Computed values

AM05 gives Cs2 Hg1 Na2 Sb2 [R-3m] a calculated band gap of 0.9 eV.

rVV10 predicts that C2H3AuClN [P21/m] (at 0.5 GPa) has a mean electron mass of 1.03 electron masses.

HSE06 predicts that Ca1 Ge1 Se4 Sn1 Sr1 [P1] has a density of 4.675 g/cm³, a mean distance to the nearest neighbour of 2.814 Å, a lattice constant a of 8.630 Å, a lattice constant b of 8.652 Å and a lattice constant c of 11.29 Å.

PBEsol+SOC predicts that Cl2 Cr1 F4 La1 [I4/mmm] has a largest spin moment on one atom of 2.782 μB and a largest orbital moment on one atom, in size of 0.044 μB.